Calculated properties

We ran DFT (PBEsol) on Sb substituting for S (site 2 of 3) in Mg2Zn4S3Te3 in P3m1 (1 in 9) and found that its a-axis lattice constant is 4.137 Å, its cell parameter along the c axis is 20.43 Å, its mean distance between the dopant and its 4 nearest neighbours is 2.664 Å and its ΔV/V (per-atom volumes) is 1.984 %. When NbMoSe3S in P3m1 is calculated with PBE+D3(BJ), the a-axis lattice constant is 3.318 Å, the cell parameter along the c axis is 12.42 Å, the crystal density is 6.419 g cm⁻³, the mean NN distance is 2.515 Å and the average nearest-neighbor distance around S (CN = 3) is 2.453 Å. When MgCd2Te3 in P3m1 is calculated with DFT (PBE), the a-axis lattice constant is 4.659 Å and the cell parameter along the c axis is 11.38 Å. We ran DFT (PBE) on Sc2AlN3 in P4/nmm and found that its a-axis lattice constant is 3.135 Å and its cell parameter along the c axis is 12.96 Å. When a copper substitutional on silicon in HfCoNiSi2 in I-4m2 (1 in 10) is calculated with DFT (PBEsol), the a-axis lattice constant is 3.676 Å, the cell parameter along the c axis is 9.688 Å, the mean distance between the dopant and its 5 nearest neighbours is 2.315 Å and the ΔV/V (per-atom volumes) is -0.188 %. When CsGaRe2O6 in P4/mmm is calculated with DFT (PBEsol), the a-axis lattice constant is 5.929 Å and the cell parameter along the c axis is 3.792 Å. We ran PBE+D3(BJ) on Sb2SeTe2 in R3m and found that its a-axis lattice constant is 4.188 Å, its cell parameter along the c axis is 28.99 Å, its crystal density is 6.535 g cm⁻³, its mean NN distance is 2.948 Å and its average interlayer distance d is 9.664 Å. We ran DFT (PBEsol) on a niobium substitutional on titanium in TiAl2 in Cmmm (1 in 12) and found that its a-axis lattice constant is 3.902 Å, its lattice parameter b is 12.09 Å, its cell parameter along the c axis is 3.963 Å, its mean distance between the dopant and its 12 nearest neighbours is 2.826 Å and its ΔV/V (per-atom volumes) is 0.152 %.